ordered AlP0.25As0.75 (Amm2, No. 38) by DFT (PBEsol) => volume 22.2 Å³ per atom
ScGe2SbTe5 (P3m1, No. 156) by PET-OMAD-S (machine-learned potential) (remark: doubtful: it includes the strain energy of another functional's geometry) => energy of formation -0.40 eV per atom
ordered Zr0.5Ti0.5SeTe, freestanding sheet by hybrid DFT (HSE06) (remark: doubtful) => work function 4.87 eV
ordered W0.25Mo0.75O3 (Pm, No. 6) by DFT (PBE) => theoretical smallest direct gap 2.278 eV
yttrium tantalate (YTaO4) (C2/m, No. 12), -3% [100] uniaxial strain by PET-OMAD-S (machine-learned potential) => energy relative to the unstrained cell 7.619 meV/atom, uniaxial stress, positive in tension -5.325 GPa
MgCdGe2P4 (I-4), -1.2% biaxial strain in the (001) plane by PET-OMat-S (machine-learned potential) => energy relative to the unstrained cell 1.904 meV/atom, mean in-plane stress, positive in tension -1.128 GPa
ordered Zr0.75Hf0.25O2 (Amm2, No. 38), -3% [100] uniaxial strain by DFT (PBE) => hole mass (harmonic mean over directions) 1.281 m_e, energy relative to the unstrained cell 7.176 meV/atom, uniaxial stress, positive in tension -6.590 GPa
Pd5CoSi2Ge (Pm) by DFT (PBEsol) => density of states within about 0.2 eV of the Fermi level 0.463 states/eV per atom
ordered In0.6Ga0.4P0.8As0.2 (R3m, No. 160), at 2 GPa by PBE+D3 => volume 24.0 Å³ per atom
silicon diselenide (SiSe2) (Pa-3, No. 205) by HSEsol => theoretical band gap 0.00 eV [measured: SiSe2 (phase not stated): band gap = 2.4 eV]
Zn3SeTe2 (P6_3mc, No. 186) by Stillinger-Weber (force field) => volume 26.5 Å³ per atom
AgTlZn2H6 (P4/mmm), at 5 GPa by DFT (LDA) => volume 9.4 Å³ per atom
ordered Nb0.5Ta0.5TiSi2 (Pmmm, No. 47) by DFT (PBEsol) => density of states within about 0.2 eV of the Fermi level 0.463 states/eV per atom
BaSrMo2O6 (P4/mmm) by DFT (PBE) => volume 13.3 Å³ per atom
barium iodide (BaI2) (P-3m1, No. 164) by PBE+D3(BJ) => density 4.308 g/cm³, mean distance to the nearest neighbour 3.445 Å, lattice constant a 5.114 Å, lattice constant c 6.658 Å, shortest distance from Ba to another atom 3.445 Å [measured: BaI2 (C23, Pnma): density = 5.15 g/cm³]
InNaO (P4/mmm, No. 123) by MACE-MPA-0 (machine-learned potential) => shear modulus (Hill average) 37.92 GPa, Young's modulus (Hill average) 94.36 GPa, highest zone-centre vibration of the computed cell 376.1 cm⁻¹, Poisson's ratio (Hill average) 0.244, longitudinal speed of sound in a polycrystal 4.692 km/s, transverse speed of sound in a polycrystal 2.730 km/s
CaIn2ZrO6 (R32), on the lattice of PbIn2ZrO6 by DFT (PBE) (remark: doubtful) => hole mass (harmonic mean over directions) 1.755 m_e
LuYIn4Ga2 (Pmm2, No. 25) by SevenNet-0 (machine-learned potential) => energy of formation -0.42 eV per atom
LaRh2InPb (I4mm, No. 107) by LAK (remark: doubtful: it includes the strain energy of another functional's geometry) => energy of formation -0.42 eV per atom
BTiN2Cl (I-4m2), on the lattice of BZrN2Cl by HSEsol => theoretical band gap 1.98 eV
CsTlI2 (P-3m1, No. 164) by DFT (PBE) => elastic constant C13 8.09 GPa, elastic constant C33 18.31 GPa, elastic constant C44 7.13 GPa, Poisson's ratio (Hill average) 0.317, longitudinal speed of sound in a polycrystal 1.875 km/s, transverse speed of sound in a polycrystal 0.971 km/s
ScTi3Al12 (P4mm, No. 99) by DFT (PBE) => volume 16.2 Å³ per atom
BaSrMn2O6 (P-6m2), spins alternating (0001) planes by DFT (PBE) => net moment 0.00 μB per atom
Y3ScIn4B4N12 (P3m1, No. 156) by PET-MAD-S 1.6 (machine-learned potential) => shear modulus (Hill average) 50.32 GPa, Young's modulus (Hill average) 126.8 GPa, elastic constant C11 204.8 GPa, elastic constant C12 70.22 GPa, elastic constant C13 53.56 GPa, elastic constant C33 93.80 GPa